First-principles data

Compound & System & Method & Remark & E$_{TS}$ relative to the separated reactants [eV] & Activation barrier relative to the adsorbed state [eV] & ΔE$_{TS}$ = E$_{TS}$(with inhibitor) − E$_{TS}$(without inhibitor), best site on each surface [eV] \\
\hline
non-crystalline Al$_2$O$_3$ with 7.2 surface OH groups per square nanometer & reaction O-H* + MoCl5 → O-MoCl4* + HCl at a full inhibitor layer of butyltrihydroxysilane (bound by Si(nBu)(OH)3 + OH* → SiC4H11O3* + H2O; 3.6 per nm²), less one molecule per cell,, 1.11 nm² surface unit cell & rev-vdW-DF2//r2SCAN+rVV10 & not checked against measurements; an unconfirmed saddle; one patch of a glass that a learned potential made; the reference layer relaxed to a lower form; the slab has a lower form & -0.82 & 0.23 & 0.19 \\